Compound; Symmetry; Functional; Result
LaZnPO; R-3m, no. 166; r2SCAN meta-GGA; ΔEf -2.09 eV/atom
Sr2AgAs; Amm2, no. 38; r²SCAN+rVV10; "real part of the dielectric function at 633 nm 12; imaginary permittivity ε″ at 633 nm 16"
NaRhF4; P21/c, no. 14; r2SCAN meta-GGA; computed direct band gap 1.42 eV
Cu3Ag7; Cm; r2SCAN meta-GGA; "PDOS(EF) of copper 3d orbitals per eV per atom of Cu 0.084; PDOS(EF) of silver 4d orbitals per eV per atom of Ag 0.039"
MnHf4(PO4)6; R-3, no. 148; r²SCAN+U; "occupation n_3d per Mn atom 5.1; occupied Mn 3d band center relative to the valence band maximum -2.05 eV; occupation n_5d per Hf atom 1.7; occupied Hf 5d band center relative to the valence band maximum -4.01 eV; occupation n_3p per P atom 1.0; occupied P 3p band center relative to the valence band maximum -5.14 eV"
Na2BaCaBr6; R3, no. 146; r²SCAN+rVV10; "average net Bader charge per Na atom 0.87 e; average net Bader charge per Ba atom 1.58 e; average net Bader charge per Ca atom 1.58 e; average net Bader charge per Br atom -0.82 e"
TaVO4; P2/c, no. 13; r²SCAN+U shifted to the HSE06 gap; "direct absorption onset at α = 1 μm⁻¹ 3.13 eV; computed E_onset − Eg 0.12 eV; direct absorption onset at α = 10 μm⁻¹ 4.75 eV; α_dir(589 nm) 0.00 per μm; ideal PCE at 0.5 μm absorber thickness (direct transitions only) 2.6 %"
LaPt2Zn4; P42/mnm, no. 136; r2SCAN meta-GGA; worst-axis resistivity scaling figure of merit ρ0 × λ 17.0 ×10⁻¹⁶ Ω m²
InGeF3; P21; r²SCAN+rVV10 shifted to the HSE06 gap; "refractive index extrapolated to infinite wavelength 1.99; ion-clamped dielectric constant 3.95; refractive index n (λ = 589 nm) 2.10; birefringence in the long-wavelength limit 0.255; optical birefringence at 589 nm 0.356; Abbe number Vd 11"
Ba2GaGe; Amm2, no. 38; r2SCAN meta-GGA; "fractional change in magnetic moment per fractional change in volume -0.11; incompressibility K 27.8 GPa"
CaZnGe2; P21/m, no. 11; r2SCAN meta-GGA; "Vzz at the Ca nucleus 0.87 ×10²¹ V/m²; asymmetry parameter of the electric field gradient at Ca 0.56; Ca quadrupolar coupling constant CQ (absolute value) 0.860 MHz; highest Ca NQR frequency 0.178 MHz; Vzz at the Zn nucleus -3.39 ×10²¹ V/m²; asymmetry parameter of the electric field gradient at Zn 0.64"
CdCo2F6; P-31m, no. 162; r²SCAN+U; "shortest Co–F bond length 2.04 angstrom; shortest Cd–F bond length 2.24 angstrom"
RbLa(SO4)2; P2/c, no. 13; r²SCAN shifted to the HSE06 gap; "refractive index extrapolated to infinite wavelength 1.57; ion-clamped dielectric constant 2.48; refractive index n (λ = 589 nm) 1.59; birefringence in the long-wavelength limit 0.034; optical birefringence at 589 nm 0.035; Abbe number Vd 82"
Rb3Pd2O6; R-3; r2SCAN meta-GGA; computed band gap of the insulating spin channel 2.34 eV
ZrIBr2; Ama2, no. 40; r²SCAN+rVV10; "I quadrupolar coupling constant CQ (absolute value) 267 MHz; highest I NQR frequency 71.0 MHz"
GdAgS2; P41212, no. 92; r2SCAN meta-GGA; "ab-plane hole mass 1.1 m0; mh* (∥ c) 2.7 m0"
LaH2I; P-3m1; r²SCAN+rVV10; "convex hull distance ΔE_hull 0.0 meV atom⁻¹; cohesive energy Ec 3.71 eV/atom; crystallographic density Dx 5.35 g/cm3; energy of formation including the spin-orbit interaction -1.112 eV/atom"
CePdIn4; Cmcm, no. 63; r2SCAN meta-GGA; "Vzz at the Pd nucleus 1.45 ×10²¹ V/m²; asymmetry parameter of the electric field gradient at Pd 0.24; Pd quadrupolar coupling constant CQ (absolute value) 23.2 MHz; highest Pd NQR frequency 6.88 MHz"
Sc3Pd2Al9; Immm, no. 71; r2SCAN meta-GGA; "PDOS(EF) of scandium 3d orbitals per eV per atom of Sc 0.92; PDOS(EF) of palladium 4d orbitals per eV per atom of Pd 0.25; PDOS(EF) of aluminum 3p orbitals per eV per atom of Al 0.17"
NaPuMoO4(SO4); I-4, no. 82; r²SCAN+U; "occupation n_6d per Pu atom 1.1; occupied Pu 6d band center relative to the valence band maximum -5.71 eV; occupation n_5f per Pu atom 5.1; occupied Pu 5f band center relative to the valence band maximum -0.86 eV; occupation n_4d per Mo atom 3.4; occupied Mo 4d band center relative to the valence band maximum -6.00 eV"
MgWRu2; Fm-3m, no. 225; r2SCAN meta-GGA; "volume-normalized absorption cross section of a small nanosphere in water (400–700 nm) 5.3 μm²/μm³; volume-normalized absorption cross section of a small nanosphere in water (700–1350 nm) 2.2 μm²/μm³"
Cs2Rb3UO6; C2/m, no. 12; r2SCAN meta-GGA; "me* at 6° from a 3.6 m0; electron effective mass me* along the b direction 4.1 m0; electron effective mass along a direction 6° from the reciprocal axis c* 7.6 m0"
BaCoZnP; P4/nmm, no. 129; r²SCAN+rVV10; "ε2^inter(3 eV) 6.0; ε2^inter(5 eV) 5.1"
YMo2SiC; Cmcm, no. 63; r2SCAN meta-GGA; ΔEf -0.49 eV/atom
BaCa3Au2; C2/m, no. 12; r2SCAN meta-GGA; "occupation n_5p per Ba atom 6.0; EF-referenced center of mass of the occupied Ba 5p partial DOS -14.27 eV; occupation n_5d per Au atom 9.8; EF-referenced center of mass of the occupied Au 5d partial DOS -4.80 eV"
Cu12Ge3Si; P4/mmm; r2SCAN meta-GGA; "occupation n_3p per Si atom 3.4; EF-referenced center of mass of the occupied Si 3p partial DOS -4.48 eV"
C12H9BrClN3O3; Cc, no. 9; r²SCAN+rVV10 shifted to the HSE06 gap; "refractive index extrapolated to infinite wavelength 1.85; ion-clamped dielectric constant 3.42; refractive index n (λ = 589 nm) 1.93; birefringence in the long-wavelength limit 0.305; optical birefringence at 589 nm 0.390; Abbe number Vd 13"
GaVO4; I-4; r2SCAN meta-GGA; "ab-plane hole mass 8.3 m0; mh* (∥ c) 12 m0"
SrLaPd2As2; P-3m1, no. 164; r2SCAN meta-GGA; "occupation n_5d per La atom 1.9; occupation n_4f per La atom 0.2; EF-referenced center of mass of the occupied La 4f partial DOS -1.68 eV; occupation n_4d per Pd atom 9.4; EF-referenced center of mass of the occupied Pd 4d partial DOS -2.93 eV; occupation n_4s per As atom 1.6"
RhGa2Sn; Cmcm, no. 63; r2SCAN meta-GGA; atomic volume 17.6 Å³/atom
TaPd5Al; P4/mmm, no. 123; r2SCAN meta-GGA; "average Bader volume of Ta 13.1 Å3; average Bader volume of Pd 18.0 Å3; average Bader volume of Al 5.7 Å3"
K4Cd2SnGe; Amm2, no. 38; r2SCAN meta-GGA; "stiffness matrix element C11 26.8 GPa; stiffness matrix element C12 5.4 GPa; stiffness matrix element C13 15.6 GPa; stiffness matrix element C22 33.5 GPa; stiffness matrix element C23 6.0 GPa; stiffness matrix element C33 32.2 GPa"